According to RPBE, the PbSn2SeTe2(11-20) surface [P3m1] (t_film = 6.6 Å) has a conduction band minimum below the vacuum level of 3.88 eV.
According to r2SCAN+D4, an isolated sheet of ordered Bi2S1.5Te1.5 [C2/m] (2 layers thick) has a conduction band minimum below the vacuum level of 4.95 eV.
According to HSE06@PBE, a neutral Te-site vacancy (next to 1 Bi and 2 Sb) in a sheet of BiSbTe3 (20 atoms per supercell) (remark: doubtful) has a conduction band minimum below the vacuum level of 4.31 eV.
According to r²SCAN, the thallium indium sulfide-II(11-20) surface (t_film = 7.7 Å) has a conduction band minimum below the vacuum level of 4.40 eV.
At the PBE level, the BaSiN2(0 0 1) surface [Cmce] (t_film = 3.8 Å) shows a conduction band minimum below the vacuum level of 1.48 eV.
According to PBE, the NbTaMgO6(1 0 0) surface [P4_2nm] (t_film = 4.8 Å) has a conduction band minimum below the vacuum level of 4.91 eV.
At the PBE+D3 level, the (11-20) surface of rhombohedral LaAlO3 [R-3c] (10.7 Å film) shows a conduction band minimum below the vacuum level of 2.42 eV.
According to PBE, the (110) surface of MgHfN2 [I-42d] (6.9 Å film) has a conduction band minimum below the vacuum level of 2.69 eV.